First-principles data

* barium peroxide (Fm-3m): MACE-MPA-0 (machine-learned potential) E<sub>f</sub> -1.40 eV/atom; vs expt.: BaO2 (I4/mmm): formation enthalpy = -2.191 eV/atom (single crystal, 298 K)
* SrPtSb (P63/mmc): PBEsol E<sub>f</sub> -0.91 eV/atom